Simulation summary

1. RhCoAl2 in P4/mmm, no. 123: RPBE min. optical phonon freq. at Γ (imag. as negative) 161.6 cm^-1
2. BaAlGeH in P3m1: RPBE formation energy -0.47 eV per atom